First-principles data

- monoclinic ZrO2 (P21/c), N on O's site next to Y on Zr's site, charge +1, at a 3-fold site of O, C1 symmetry, local vibrational mode: the only one, mainly a stretch of O-N: DFT (r2SCAN) kinetic energy distribution (KED) fraction for the N atom in the defect 0.54, mode kinetic energy fraction on O at 1.39 Å from the defect's N 0.45
- zinc-blende indium phosphide (No. 216), (Mg$_{\mathrm{In}}$–Si$_{\mathrm{In}}$) defect complex, charge 0, Cs symmetry, local vibrational mode: the 5th highest of 12 found about its light atoms: DFT (r2SCAN) (remark: further local modes may be missing; may lie within the host's longitudinal optical band) kinetic energy distribution (KED) fraction for the Mg atom in the defect 0.33, kinetic energy fraction of the mode localized on a P neighbor at 2.54 Å from the defect Mg 0.21, squared amplitude of the normalised mass-weighted eigenvector on a P atom 2.51 Å from the defect Mg, larger of 2 such values 0.11, mode KE fraction on one P at 2.51 Å from defect Mg (lower of 2 values) 0.11, angle between ⟨100⟩ and the displacement of the defect Mg atom 26 °
- 4H-silicon carbide, (B$_{\mathrm{Si}}$–Sc$_{\mathrm{Si}}$) defect complex, 4H polytype, charge -1, Cs symmetry, local vibrational mode: the highest of 4, in a phonon gap: DFT (r2SCAN) kinetic energy fraction of the mode localized on a C neighbor at 1.69 Å from the defect B 0.03
- wurtzite beryllium oxide (No. 186), (V$_{\mathrm{Be}}$–H$_{\mathrm{i}}$) defect complex, charge -1, Cs symmetry, local vibrational mode: the highest of 3, mainly a stretch of O-H: DFT (r2SCAN) kinetic energy distribution (KED) fraction for the H atom in the defect 0.94, mode kinetic energy fraction on O at 1.00 Å from the defect's H 0.06, angle between the c axis and the displacement of the defect H atom 71 °